Simulation summary

## 4H-SiC, In atom occupying a Si lattice site, 4H polytype, charge 0, spin 1/2, on the hexagonal site of Si, about C1 symmetry, nucleus: C with 3 Si at 1.85 to 1.86 Å and 1 In at 2.18 Å, with the most spin
r2SCAN on HSE06 geometries results
remark: in a test radical the isotropic part was over 25% off the all-electron value
isotropic ¹³C hyperfine coupling a: 37.9 MHz
axial ¹³C hyperfine coupling b (A∥ = a + 2b): 25.2 MHz